{"formula": "InAlS2", "sg": "Cm", "xc": "r2SCAN", "mean atomic volume [A^3/atom]": 24.8}
{"formula": "SbInF₆", "sg": "R-3", "xc": "PET-MAD-S 1.6 (machine-learned potential)", "bulk modulus B [GPa]": 15}
{"formula": "calcium orthovanadate (Ca₃V₂O₈)", "sg": "C2/m", "case": "-1.5% uniaxial strain along [010]", "xc": "PET-OMat-S (machine-learned potential)", "energy difference ΔE with respect to the unstrained lattice [meV per atom]": 1.026, "uniaxial stress σ (positive in tension) [GPa]": -1.583}
{"formula": "Cu₂Cr₃SbSe₈", "sg": "R-3m", "case": "spins 120° order", "xc": "AM05", "net magnetic moment μ [μB/atom]": 0.00}
{"formula": "Mo4MnGaSe8", "sg": "F-43m", "xc": "HSE06", "largest local magnetic moment (spin contribution) [μB]": 3.866}
{"formula": "Ta₇Ni", "sg": "Im-3m", "case": "+0.75% biaxial strain in the (110) plane", "xc": "HSE06", "DOS near EF (about ±0.2 eV) [states/eV per atom]": 0.897, "energy difference ΔE with respect to the unstrained lattice [meV per atom]": 1.216, "average in-plane normal stress (+ tensile, − compressive) [GPa]": 1.343}
{"formula": "K₆Fe₂O₅", "sg": "Cm", "case": "+1.6% uniaxial strain along [001], other dimensions held", "xc": "PBEsol+DMFT", "largest lasting magnetic moment of any d shell in the paramagnetic regime [μB]": 3.816, "largest instantaneous d-shell moment m_inst [μB]": 3.873}
{"formula": "Ba₂CrNbO₆", "sg": "Fm-3m", "case": "+1.6% uniaxial strain along [111]", "xc": "WC", "remark": "not the ground state", "net magnetic moment μ [μB/atom]": 0.30}
{"formula": "Cu4P3S4", "sg": "P-1", "case": "-1.6% biaxial strain in the (001) plane", "xc": "B1WC", "theoretical band-gap energy [eV]": 2.06}
{"formula": "Bi₂SeO₆", "sg": "Ccce", "xc": "PBEsol", "median of the optical transition energies [eV]": 6.193}
{"formula": "CrRhNi₂", "sg": "F222", "case": "-2.4% biaxial strain in the (001) plane", "xc": "r2SCAN", "spectral reflectance at 589 nm [%]": 65.23, "RI at 589 nm": 2.910, "extinction coefficient at 589 nm": 4.265, "RI at 193 nm": 0.900, "extinction coefficient at 193 nm": 2.222}
{"formula": "WIr₂Co", "sg": "Ama2", "xc": "rMS-RPBEl", "ΔEf [eV per atom]": -0.25}